Computed values

S substituting for Ru at the Σ3 (112)[1-10] symmetric tilt grain boundary in CsCl-type RuAl (one solute atom per 0.87 nm²) was studied in PBEsol (remark: not checked against measurements), where its segregation energy from a substitutional site in bulk RuAl (negative if bound) (most stable site) equals -1.00 eV.